DFT results

- Sn$_{3}$SSe$_{3}$Te$_{2}$ in P3m1, #156, P3m1 order with 25% unlike pairs: mTASK mean density of states in a window of roughly ±0.4 eV centred on E$_{F}$ 0.159 states/eV per atom
- Ba2MgP2 in Cmc21: DFT (PBEsol) average volume per atom 30 Å^3/atom
- TaPd in P4/mmm, #123: r2SCAN meta-GGA elastic Debye temperature θ$_{D}$ 303.9 K
- YCu$_{2}$BiO$_{2}$Se$_{2}$ in Cmm2, #35, Cmm2 order: M11 computed band gap 7.0 eV
- MgPt$_{5}$Al$_{4}$ in P4/mmm, #123: SevenNet-0 (machine-learned potential) average volume per atom 15 Å^3/atom
- Ta2Te8ICl in C2: mTASK computed lowest direct band-gap energy E$_{dir}$ 0.595 eV
- KLaBr$_{4}$ in P4/mmm, #123: BEEF-vdW G$_{H}$ 9.73 GPa, Hill Young's modulus E$_{H}$ 25.61 GPa, c$_{11}$ 43.82 GPa, c$_{12}$ 27.05 GPa, c$_{13}$ 9.98 GPa
- BeCu$_{2}$PbSe$_{4}$ in Aem2, #39: r2SCAN meta-GGA crystal density 6.096 g/cm^3, mean nearest-neighbor separation 2.360 Å, lattice parameter a 7.938 Å, b lattice parameter 7.915 Å, cell length c 11.43 Å
- ZrCo$_{6}$P$_{4}$ in P-6m2, #187, +2.4% biaxial strain in the (10-10) plane, other dimensions held: MS0 mean density of states in a window of roughly ±0.4 eV centred on E$_{F}$ 0.699 states/eV per atom
- TiNi$_{6}$Ga in P4/mmm, #123, +5.4% shear strain between [100] and [001]: r2SCAN meta-GGA mean density of states in a window of roughly ±0.2 eV centred on E$_{F}$ 0.751 states/eV per atom, E$_{strain}$ 14.18 meV/atom, shear stress τ 7.519 GPa
- FeAuSb$_{4}$ in P2/m, #10, -3% biaxial strain in the (001) plane: WC average volume per atom 22 Å^3/atom
- Ag$_{2}$MnSnS$_{4}$ in I-4, #82: DFT (PBEsol) G$_{H}$ 14.86 GPa, Hill Young's modulus E$_{H}$ 41.35 GPa, highest spin moment of any atom 3.981 μB, ν$_{VRH}$ 0.391, longitudinal wave velocity of the polycrystalline aggregate 4.170 km s⁻¹, transverse sound velocity v$_{t}$ of the polycrystalline aggregate 1.765 km s⁻¹
- FeB-type MnB in Pnma, #62, +0.75% biaxial strain in the (010) plane: r2SCAN meta-GGA magnetic moment 1.1 Bohr magnetons per atom; vs lab value: unstrained MnB (Pnma): saturation moment per atom 0.96 μB (extrapolated to 0 K)
- MoPt$_{3}$S$_{8}$ in C2/m, #12: rVV10 (remark: not the ground state) lattice parameter a 12.20 Å, b lattice parameter 3.553 Å, cell length c 12.22 Å, crystal density 6.666 g/cm^3, mean nearest-neighbor separation 2.436 Å, β (conventional cell) 118.1 °
- InSe in C2/m, #12, +2% uniaxial strain along [100]: r²SCAN+D3(BJ) (remark: doubtful: it relaxed to a cell whose proportions differ from the given one's by over 8%) E$_{strain}$ 2.444 meV/atom, uniaxial stress (tension positive) 1.499 GPa
- ZnCu$_{2}$SiTe$_{3}$S in Pc, #7: r2SCAN meta-GGA average of the 4 shortest interatomic distances from the Zn site 2.602 Å